With r²SCAN+rVV10, we obtain for initially bare Mo(211), after adsorbing 16.5 Br per nm² (0.97 nm² cell) (remark: a rebuilt layer, which a real surface needn't reach; from a provisional projection; r2SCAN+rVV10's magnetism here may be an artefact) a mean Mo–Mo back-bond ICOHP before modification (intact bonds, lifted surface Mo bonded to 4 added Br) of -2.27 eV and an ICOHP averaged over the remaining back bonds to Mo after the modification step, for a lifted surface Mo bonded to 4 of the added Br atoms of -0.79 eV.